Computed values

At the MACE-MPA-0 (machine-learned potential) level, a free-standing 2D crystal of FeSe (uniaxial ε = -1% along the shortest lattice translation) shows a lowest optical phonon frequency at Γ (imaginary shown as negative) of 106.2 1/cm.
According to LAK, MgAl2HfO6 (space group P4/mmm) has a computed E_g^dir of 3.733 eV.
At the DFT (PBE) level, K2MgSiO4 (space group F-43m) shows a formation energy of -2.37 eV atom⁻¹.
According to PET-OMat-S (machine-learned potential), Cu2Mn3VO8 (space group R-3m) has an atomic volume of 11.0 Å³ per atom.